| crystal | case | method | mean Sn–O(aqua) distance [Å] | mean H-bond count with outer waters (solute as donor) | mean number of H-bonds accepted by the solute from the outer waters |
|---|---|---|---|---|---|
| complex ion [Sn(H2O)6]⁴⁺ dissolved in water | singlet with an octahedral ligand arrangement | B3LYP-D4/C-PCM with 12 explicit outer waters | 2.085 | 12 | 0.0 |